First-principles data

We ran r²SCAN on r²SCAN+rVV10 geometries on the adsorbed product of the step O-H* + Ta(NMe2)5 → O-Ta(NMe2)4* + HNMe2 on hydroxylated bixbyite In2O3(111), with 3.4 bridging OH per nm² (coverage 0.56 per nm²) (remark: the product may have lower forms) and found that its shift of the vacuum level by the adsorbate (relative to the adsorbate-free surface) is -0.38 eV.
When an isolated 2.94 nm thick (11$\bar{2}$0) slab of TaN (P$\bar{6}$m2) (20-atomic-layer-thick film) is calculated with RPBE on rescaled r²SCAN geometries, the density of states at the Fermi level is 0.126 states/(eV atom).